| crystal | space group | system | theory | remark | result |
|---|---|---|---|---|---|
| tetragonal AuCuBr2 | P-4m2 | - | PBE+D4 | without LO-TO splitting | ω_max(Γ) 159 cm⁻¹ |
| trigonal VReS3Te | P3m1 | - | PBE+D3(BJ) | - | E_f -0.50 eV per atom |
| monoclinic ZnSiO3 | C2/m | under uniaxial strain of +3% in the [010] direction | PET-MAD-S 1.6+D3(BJ) (machine-learned potential) | - | lowest optical-branch frequency at the BZ center (negative for an imaginary mode) 98.90 cm⁻¹ |
| tetragonal Ba2TiSnO6 | P4/mmm | under uniaxial strain of -1.2% in the [001] direction | rigid-ion Morse (force field) | - | volume per atom 13.4 Å³/atom |
| hexagonal FeCo9 | P-6m2 | - | MEAM (force field) | - | K_0 198 GPa |
| hexagonal Si3As3N | P6_3/m | ε_biax = +1.5% in the (0001) plane | HSE06@PBE | - | computed minimum direct band gap 1.662 eV |
| trigonal In2AlAs3 | P3m1 | - | B3LYP | - | computed minimum direct band gap 1.301 eV |
| InGaS2 | - | sheet, biaxial strain ε_∥ = +2% | PBE | doubtful | electron affinity χ 4.74 eV |
| tetragonal La2Ni2In | P4/mbm | - | r2SCAN | - | volume per atom 22.5 Å³/atom |
| orthorhombic Rb2PtS2 | Immm | - | HSE06@PBE | - | computed minimum direct band gap 2.908 eV |
| hexagonal GaBS2 | P-6m2 | - | LDA | - | computed minimum direct band gap 2.237 eV |
| tetragonal double perovskite Sr2CdWO6 | I4/m | - | r2SCAN | - | volume per atom 13.6 Å³/atom |